Calculated properties

At the ωB97X-D3(BJ) level, the entrance-channel complex of the gas-phase HfI₄ + SiH(OSiH₃)₃ → Hf(Si(OSiH₃)₃)I3 + HI reaction (singlet; second reactant: a molecular model of a hydride; surface modeled: silica) shows an entropy with respect to the infinitely separated reactants (298 K, 1 bar) of -197.0 J/(mol K), a length of the additional Hf-O bond between the two reactants of 2.31 Å, a Mayer bond index of the additional Hf–O bond joining the two reactants of 0.30 and a Hirshfeld partial charge summed over the first reactant's atoms of -0.02 e.
At the optB88-vdW//rev-vdW-DF2 level, the reaction CNC(CH3)NC* → CH3CNC* + CN* on Ru(0001) (remark: the same calculation in rev-vdW-DF2 missed its lab check) shows an intrinsic activation energy of the surface step, from the adsorbed reactant of 1.50 eV.
At the RPBE-D3//r²SCAN+rVV10 level, ZrCl4 adsorbed on 4H-SiC(0001), with one H on each top Si atom (coverage 1.02 per nm², intact) (remark: not checked against measurements) shows an E_ads (negative for stable adsorption) of -0.37 eV.
At the r²SCAN+rVV10//rev-vdW-DF2 level, the reaction RuH2(PF3)4(g) + 1/2 [AlCl3]2(g) + 1/2 H2(g) → RuAl(s) + 4 PF3(g) + 3 HCl(g) (remark: this method missed its lab check, putting depositions too far uphill) shows a ΔE_rxn (electronic) of 5.63 eV, a free energy change of the reaction at 200 °C, 1 bar of each gas of 1.75 eV, a free energy change of the reaction at 300 °C, 1 bar of each gas of 1.00 eV and a free energy change of the reaction at 400 °C, 1 bar of each gas of 0.27 eV.
At the rev-vdW-DF2 level, the dissociation of adsorbed MoO(CH₃)Cl into adsorbed MoO(CH₃) and Cl on Mo(110) (remark: this method puts whole depositions too far uphill) shows a ΔE of reaction with adsorbates at infinite separation of -0.58 eV.
At the r²SCAN+rVV10//rev-vdW-DF2 level, the reaction NiCp(NO)* + O* → Ni(cyclo[CCHCHCHCH])(NO)* + OH* on Ni(111) (remark: the same calculation in rev-vdW-DF2 missed its lab check) shows an energy barrier measured from the isolated adsorbed reactants of 1.05 eV.
At the ωB97M-V//ωB97X-D3(BJ) level, the gas-phase dissociative ionization e⁻ + Se(iPr)2 → Se(iPr) + iPr⁺ + 2 e⁻ (remark: not checked against measurements) shows a thermodynamic threshold energy at 0 K of 9.75 eV.
At the r²SCAN+rVV10 level, the reaction MoF6 → MoF5* + F* at a full inhibitor layer of butylphosphonic acid (bound by BuPO3H2 + OH* → PC4H10O3* + H2O; 3.4 per nm²), less one molecule per cell, on amorphous SiO2 with 4.1 OH per nm² (1.45 nm² cell) (remark: not checked against measurements; one patch of a glass that a learned potential made; the slab has a lower form) shows a reaction energy from the separated reactants to the adsorbed products of -0.26 eV.
At the ωB97X-D3(BJ) level, gaseous GaF2(OH)⁻ (doublet, anion of: difluoro(hydroxo)gallium) shows a shortest center-to-ligand Ga-F distance of 1.831 Å, a maximum centre-to-ligand Ga–F distance of 1.844 Å, a r(Ga-O) of 1.864 Å, a F-Ga-F bond angle of 107 degrees, a smallest angle subtended at gallium by its fluorine and oxygen neighbours of 104 degrees and a largest angle subtended at Ga by F and O of 110 degrees.
According to RPBE + transition-state theory with r²SCAN vibrations, the Rh adatom on the Al/Rh-terminated (211) surface of CsCl-type RhAl (ideal bulk termination) (remark: the same calculation in r2SCAN missed its lab check on pure metals' adatoms; a lower path may exist; this ideal face wouldn't be stable in equilibrium) has a log10 D of the defect itself, not weighted by its concentration, in cm²/s at 300 °C across [011̄] of -18.8, a lg(δD) for surface mass transport, δD in cm³/s, T = 100 °C, across [011̄], stoichiometric crystal of -49.1, a lg(δD) for surface mass transport, δD in cm³/s, T = 300 °C, across [011̄], stoichiometric crystal of -34.6 and a lg(δD) for surface mass transport, δD in cm³/s, T = 400 °C, across [011̄], stoichiometric crystal of -30.6.
According to optB88-vdW//rev-vdW-DF2, Br atom transfer from adsorbed CH₃Br to the Si-terminated (112) surface of tetragonal MoSi₂, leaving CH₃* (remark: not checked against measurements) has a ΔE of reaction with adsorbates at infinite separation of -2.30 eV.
According to RPBE, an N dangling bond (backed by three Ga) near the interface of SiO2 on the polar faces of GaN (0.8 Å into the GaN from interface 2, the N face, (000-1), of GaN against SiO2, total charge 0, reaction: N• + H2 → N-H + H) (remark: one path at one site in one model; not checked against measurements) has an energy of the final state relative to the initial state of -0.18 eV.
According to GGA-PBEsol, ZrO₂ (Pca2₁) ((011) thin film under +3% epitaxial strain, equal biaxial, single-domain, Cartesian 1 along the longest lattice vector, 3 along +P with fluorite as the zero of polarization) (remark: not checked against measurements) has an out-of-plane d33,f of a substrate-clamped film of -3.79 pm/V.
At the r²SCAN level, the 180° (100) wall between ferroelectric domains of Pca21 orthorhombic HfO₂ (tetragonal mode keeps its sign, polar-layer registry shifted by half a unit cell, lattice strain of -3% in a and 0% in b, normal to the polar direction) (remark: not checked against measurements) shows a domain wall energy of 517.3 mJ/m², a barrier for rigid one-step wall motion, O staying in its cation tetrahedron of 4.2 mJ/m² and a polarization step across the wall, oxygen staying in its cation tetrahedron of 113.8 μC/cm2.
At the r²SCAN+rVV10 level, the etch step *TiF2 + *F → TiF3(g) (the Ti is an adatom, and takes F from the terrace) on Ti(0001) with 0.8 F per nm² on its terrace (1.19 nm² cell) (remark: r2SCAN+rVV10's magnetism here may be an artefact) shows a ZPE correction to the activation energy of -0.02 eV.
According to LAK on r²SCAN geometries, an In atom (with a share of the trapped electrons; neighbours O at 2.07, 2.13 and 2.21 Å; nearest metal In at 2.84 Å; 1.78 Å from the defect) at an O vacancy holding one H (charge -1; as H on metal; the missing O was bonded to 2 In and 1 Zn; nearest metals In at 1.6 Å, In at 1.8 Å, Zn at 2.2 Å, Zn at 2.6 Å and In at 3.4 Å) in reduced-density amorphous InGaZnO₄ (ρ = 5.24 g cm⁻³) (remark: such values missed their lab check, which had only other elements; a learned potential made the glass; metals trap two of the electrons, and in HSE06 such forms are almost never as stable as charge +1) has a ¹¹⁵In nuclear quadrupole coupling constant (C_Q) of 205 MHz and an EFG asymmetry parameter η of 0.68.
At the r²SCAN level, an O atom (bonded to 3 In at 2.04 to 2.10 Å) (the 2nd highest in coupling of 3 such) in amorphous form of In₂O₃ (pristine, quenched model 1) (remark: such values missed their lab check; a learned potential made the glass) shows a ¹⁷O quadrupole coupling constant (C_Q) of 3.78 MHz and an EFG asymmetry parameter η of 0.13.
At the a collision-limit estimate on r²SCAN-D4//PBE0-D3(BJ) level, the gas-phase reaction GeMe2Cl2 → GeMe2Cl + Cl (remark: not checked against measurements) shows a log10 of an upper bound on the high-pressure rate constant in s⁻¹ at 200 °C of -27.9, a log10 of an upper bound on the high-pressure rate constant in s⁻¹ at 300 °C of -20.0 and a log10 of an upper bound on the high-pressure rate constant in s⁻¹ at 400 °C of -14.5.
According to r²SCAN+rVV10, tetragonal (P42/nmc) Hf0.5Zr0.5O2 with S on 6.25% of the anion sites (stress-free, Hf₁₆Zr₁₆O₆₀S₄ SQS supercell, one configuration) (remark: the tetragonal cell is distorted, and is tetragonal only on average) has an effective coordination number around Hf of 6.2, an average first-shell bond length of Hf of 2.132 Å, an effective coordination number around Zr of 6.1, an average first-shell bond length of Zr of 2.153 Å, an effective coordination number around O of 3.3 and an average first-shell bond length of O of 2.139 Å.
At the HISS level, (N₂)_i in a-InZnO (In:Zn = 1:3) (at a site beside a void where it rests at charge 0 as an N2 molecule, with N bonded to Zn at 2.06 Å, and N bonded to Zn at 2.46 Å, Fermi level at the conduction band minimum, against N2 gas) (remark: a learned potential made the glass; not checked against measurements; without dispersion; one site in one model) shows an E_form, charge state 0 of 1.61 eV.
According to RPBE//rev-vdW-DF2, the splitting of surface-bound Ta(NH₃)Cl₅ into surface-bound TaCl₅ and NH₃ on the nitrogen-terminated (101̄1) face of the epsilon phase of TaN (remark: this method puts whole depositions too far uphill) has a ΔE of reaction with adsorbates at infinite separation of -0.94 eV.
According to GGA-PBEsol, polar orthorhombic HfO₂ with Ce substituting for 6.25% of the cations ((001) film, in-plane biaxial strain +2%, a single quasi-random Hf₃₀Ce₂O₆₄ configuration, best (lowest) unconstrained path found for reversing P in 32 f.u.) (remark: not checked against measurements; the path passes a structure below both polar states; its saddle is one of uniform reversal) has an energy barrier for polarization reversal of 15.1 meV per formula unit.
According to RPBE//rev-vdW-DF2, the elementary step Si₂Cl₆* → SiCl₂SiCl₃* + Cl* on the Si-terminated (210) surface of TiSi (cell with b < c < a) (remark: not checked against measurements) has a ΔE of reaction with adsorbates at infinite separation of -1.58 eV.
According to r²SCAN+rVV10//rev-vdW-DF2, CH₃CHCHN(CH₂)CH₂ surface species on a NiSi₂(111) slab with silicon termination (remark: the same calculation in rev-vdW-DF2 missed its lab check) has a formation energy w.r.t. CH₄(g) + NH₃(g) + H₂(g) of 4.47 eV.
At the a collision-limit estimate on CCSD(T)//PBE0-D3(BJ) level, the gas-phase reaction YCl2(OtBu) → YCl2 + OtBu (remark: not checked against measurements) shows a log10 of an upper bound on the high-pressure rate constant in s⁻¹ at 200 °C of -37.9, a log10 of an upper bound on the high-pressure rate constant in s⁻¹ at 300 °C of -28.0 and a log10 of an upper bound on the high-pressure rate constant in s⁻¹ at 400 °C of -21.1.
At the RPBE//r²SCAN+rVV10 level, a neutral As atom on N's site in Ga-adatom-stabilized clean GaN(0001)-(2×2) surface (surface cell area 1.05 nm²) (remark: r2SCAN+rVV10 missed its lab check; includes a rearrangement of the surface) shows a segregation energy from layer 6 to layer 4, negative if favorable of -0.51 eV.
According to ωB97M-V//ωB97X-D3(BJ), the gas-phase dissociative electron attachment e⁻ + HfF4(PMe3) → HfF3(PMe3) + F⁻ (remark: not checked against measurements) has a thermodynamic threshold energy at 0 K of 3.66 eV.
According to GGA-PBEsol, TiO₂ (anatase, 8 f.u.) with Dy on 1 of the Ti sites and F on 1 of the O sites (most stable ordering identified (Cm), optimized at zero stress) (remark: not checked against measurements; the anatase cell is probably only metastable) has a lowest zone-center optical phonon frequency of the 24-atom cell without LO-TO splitting of 36 cm-1 and a maximum zone-center optical frequency ω_max for the 24-atom cell excluding LO-TO splitting of 812 cm-1.
At the B3LYP-D4/C-PCM with 12 explicit outer waters level, [Sb(HPO₄)(OH)₂(H₂O)]− in water (seesaw, singlet, ligand bound by 1 phosphoryl O, protonated at phosphoryl O; ligand, in any protonation state: phosphate) shows a mean coordination bond length ⟨Sb–O(phosphoryl)⟩ of 2.136 Å, a d_avg(Sb–OH) of 2.030 Å, a mean Sb–O(aqua) distance of 2.494 Å, a no. of H-bonds donated to outer H₂O of 3 and a hydrogen-bond number NHB (donor: outer waters, acceptor: solute) of 9.
According to GGA-PBEsol, the diamond-cubic Si Σ3 (331)/(5 5 11)[11̄0] ATGB (remark: not checked against measurements) has an excess energy of the grain boundary per unit area of 0.349 J/m^2.
At the ωB97M-V without VV10//ωB97X-D3(BJ) level, gaseous B(SMe)3 (name: tris(methanethiolato)borane) shows a μ of 0.01 D.
At the r²SCAN level, an O atom (bonded to 2 In and 2 Ga; 3.13 Å from the defect) at an O vacancy (charge +2; the missing O was bonded to 2 In and 1 Ga; nearest metals Ga at 2.5 Å, In at 2.5 Å, In at 2.6 Å, Ga at 2.7 Å and In at 3.4 Å) in amorphous InGaO_x (In/Ga = 1/1) (remark: not checked against measurements; a learned potential made the glass; without the cell's charged background, about 0.2 eV higher per unit of positive charge; with the core hole its sign may differ) shows a ΔEB(O 1s, initial state) with respect to the pristine-film O average of -0.02 eV and an initial-state oxygen 1s core-electron binding energy minus that of the same atom without the defect of -0.17 eV.